With N12-SX, we obtain for rock-salt TaC (Fm-3m) a density of states within about 0.4 eV of the Fermi energy of 0.233 states/eV per atom.